Simulation summary

[r²SCAN] BeTe (R3m, no. 160): ρ_calc = 5.01 g cm⁻³, cohesive energy = 3.49 eV/atom; vs lab value: BeTe (F-43m): cohesive energy 661 kJ/mol, or 3.43 eV per atom (heats of formation); BeTe (zincblende, F-43m): density 5.09 g/cm³ (calculated density)
[r²SCAN] Bi2Pd3Au4Te6 (P-3m1, no. 164): enthalpy of formation = -0.12 eV/atom
[r²SCAN] Sc4Zr3O12 (P-1, no. 2), (112) slab: ionization energy = 6.72 eV
[harmonic phonons in HSE06 (as a correction to r2SCAN's)] MgWO4 (F-43m, no. 216), element: Mg: HSE06 frequency of the softest zone-centre optic mode (negative when imaginary) = 56 cm-1, HSE06 highest zone-center phonon frequency without the non-analytical correction = 1064 cm-1, HSE06 frequency of the lowest cell-doubling zone-boundary mode (imaginary modes shown as negative) = 16 cm-1, HSE06 imaginary soft-mode frequency (most negative value, 0 if none) = 0 cm-1, highest HSE06 phonon frequency = 1066 cm-1, HSE06 mean phonon frequency ⟨ω⟩ = 395 cm-1; vs lab value: MgWO4 (wolframite, P2/c): highest zone-centre phonon 916.8 cm⁻¹ (298 K, highest Raman-active mode, Ag; infrared modes not listed, Raman spectroscopy)
[r²SCAN] ordered W0.5Mo0.5B4 (P-6m2, no. 187): G-modulus = 227 GPa, modulus of elasticity = 544 GPa
[r²SCAN] YCo2Si2 (I4/mmm, no. 139): G-modulus = 109 GPa
[r²SCAN] IrTaO4 (P-421m, no. 113), temperature: 300: max. principal κL (300 K, BTE, r2SCAN) = 20.00 W/mK, average lattice thermal conductivity κL at 300 K without isotope scattering (Boltzmann transport equation, r2SCAN) = 18.58 W/mK, four-phonon scattering fraction for heat-carrying modes at 300 K from the Boltzmann transport equation with r2SCAN = 3.9 %, phonon mean free path at which the normalized cumulative κL reaches 0.5 (BTE with r2SCAN, T = 300 K) = 78.2 nm, phononic thermal conductivity κph parallel to the crystallographic a axis at 300 K from the BTE at the r2SCAN level = 20.00 W/mK, lattice thermal conductivity along the b axis at 300 K (BTE, r2SCAN) = 20.00 W/mK
[HSE] kesterite Ag2ZnSnTe4: magnetic moment = 0.00 μB per atom
[HSE] CuGe2O5 (Pmma, no. 51): magnetic moment = 0.00 μB per atom
[r2SCAN+U] Rb3CuO2 (P21/c, no. 14): ρ_calc = 4.14 g cm⁻³, formation energy with respect to competing phases = -70 meV atom⁻¹
[HSE] Cs2ZnPb (P42/m, no. 84): magnetic moment = 0.00 μB per atom
[r²SCAN] Na2CaTa2Nb2O8 (P2/m, no. 10): enthalpy of formation = -2.66 eV/atom